First-principles data

| formula | system | functional | remark | BE(W 4f7/2) relative to the Fermi edge with single-line experimental calibration [eV] | XPS chemical shift of W 4f7/2 from the substrate component [eV] |
|---|---|---|---|---|---|
| bare W(110) surface | surface W atom (bonded to 10 W, and to B of the adsorbate; level with the adsorbate-free surface's top heavy atom) beside the adsorbed product of the step BH3 → BH2* + H*, coverage 0.88 × 10¹⁴ cm⁻² | PBEsol ΔSCF on r2SCAN+rVV10 geometries | its lab check passed, but had no case like this; the product may have lower forms | 31.23 | -0.16 |